CdAlGaTe4 in #82 was studied in PBEsol, where its lattice constant a equals 6.111 angstrom, its c-axis lattice parameter equals 11.85 angstrom, its density equals 5.399 g/cm^3 and its nearest-neighbor distance averaged over all atoms equals 2.661 angstrom. Within PBEsol, Al2GaN2As in #156 is found to have a density of 4.577 g/cm^3, a nearest-neighbor distance averaged over all atoms of 2.013 angstrom, a lattice constant a of 3.279 angstrom, a c-axis lattice parameter of 8.830 angstrom and a N-site bond length averaged over the 4 nearest neighbours of 1.958 angstrom.